r²SCAN+U (on a learned potential's structures, which DFT didn't relax again where its forces were small, with any size correction from that potential's own relaxations) predicts that SrCu₃Sn₄O₁₂ (space group Im3̄, cubic) has a migration barrier for O by vacancies along the easiest path of 0.97 eV.
r²SCAN (on a learned potential's structures, which DFT didn't relax again where its forces were small, with any size correction from that potential's own relaxations) gives delafossite CuInO2 (space group R-3m) a migration barrier for O by vacancies along the easiest path of 0.61 eV.
r²SCAN+U (on a learned potential's structures, which DFT didn't relax again where its forces were small, with any size correction from that potential's own relaxations) predicts that GeMoO₄ (space group I4₁md, tetragonal) (remark: here with no correction for the supercell's size) has a migration barrier for O by vacancies along the easiest path of 0.69 eV.